DFT results

Compound  Symmetry  System  Theory  Remark  Result  measured
Ga$_3$AsS$_3$  No. 17  -  DFT-HSE06  -  calculated min. direct gap 2.05 eV  -
Bi$_2$O$_3$  No. 205  -  r2SCAN+rVV10  -  rigidity modulus 17 GPa; elastic modulus (E) 45 GPa  Bi2O3 (β (tetragonal)): Young's modulus 90 GPa (490 nm film on fused quartz, (021) oriented, nanoindentation)
La6Zr21C26  Fm-3m  -  DFT-r2SCAN  -  rigidity modulus 118 GPa; elastic modulus (E) 288 GPa  -
NaPd$_3$AsP$_5$  No. 15  -  DFT-PBEsol  -  net magnetization 0.00 μB/atom  -
Sr3MoO6  R-3  (11-20) surface  DFT-r2SCAN  -  surface energy 0.81 J/m2  -
Mg$_3$NiGa$_3$ (2 0 -1)  No. 12  spin-paired calculation  DFT-r2SCAN  -  work function 3.75 eV  -
Li2HgCl4  Cmmm  -  r2SCAN+rVV10  -  net magnetization 0.00 μB/atom  -
Cu$_2$GaAlO$_4$  No. 166  -  DFT-HSE06  -  calculated min. direct gap 3.89 eV  -
trigonal Ag2MnWO6  P-31c  (0001) slab, slab: large  the study of adsorption in HSE06+D4 (starting from r2SCAN's structures)  -  adsorption energy E$_{ads}$ of CO calculated using HSE06 with the D4 dispersion correction -0.78 eV  -
SnAs$_3$  No. 166  -  r2SCAN+rVV10  -  ρ 5.99 g/cm³; energy above the lowest-energy combination of other phases -12 meV/atom; E$_{coh}$ per atom 3.22 eV atom⁻¹; Fermi-level density of states 0.23 per eV per atom  -
Rh$_7$CuGe$_8$ (0 2 1)  No. 8  -  DFT-r2SCAN  -  adsorption energy of intact H$_2$ (r²SCAN) -0.15 eV  -
Ho$_{14}$Si$_3$As$_{13}$  No. 187  -  DFT-r2SCAN  4f moments left out  net magnetization 0.00 μB/atom  -
DyPaO$_4$ (1 1 2)  No. 131  -  DFT-r2SCAN  -  surface energy 0.97 J/m2  -
ZrMoN$_2$  No. 62  -  DFT-r2SCAN  -  ρ 8.11 g/cm³; energy above the lowest-energy combination of other phases -34 meV/atom; E$_{coh}$ per atom 6.51 eV atom⁻¹; Fermi-level density of states 0.29 per eV per atom  -
Cu$_2$GaBTe$_4$  No. 82  hydrogen interstitial (H$_{\mathrm{i}}$)  the study of a defect (r2SCAN+rVV10, against HSE06's band edges)  -  ΔH$_f$ of the defect at E$_F$ = E$_{VBM}$ + E$_g$/2 in its most favorable growth limit 0.87 eV  -
Zn$_{20}$Al$_{19}$Sb$_3$As$_{20}$S$_{18}$ (0 1 0)  No. 8  -  DFT-r2SCAN  -  surface energy 0.64 J/m2  -